## Si(111) with one H on each top Si atom, etch step H(g) → H (on its neighbour Si), with none of the surface's bonds parted (the first reaction of H• near the Si-Si back bond of (*Si)3SiH), 1.15 nm^2 surface supercell
r2SCAN+rVV10 results
bond length of the newly formed Si–H bond in the product state: 1.59 Å